DFT results

Crystal, System, Method, Remark, "lg(D / cm² s⁻¹) at 100 °C, Fermi level at EC, with trapping at charge -1", "lg(D / cm² s⁻¹) at 200 °C, Fermi level at EC, with trapping at charge -1", "lg(D / cm² s⁻¹) at 300 °C, Fermi level at EC, with trapping at charge -1", "lg(D / cm² s⁻¹) at 400 °C, Fermi level at EC, with trapping at charge -1"
"hydrogen interstitial (H_i) in low-density amorphous InGaZnO4, density 5.53 g/cc", averaged over samples, HSE06 (relaxed in HSE06) + transition-state theory with r²SCAN prefactors, "a learned potential made the glass; the activation energy is too high, to judge by measurements", -19.1, -15.4, -13.0, -11.3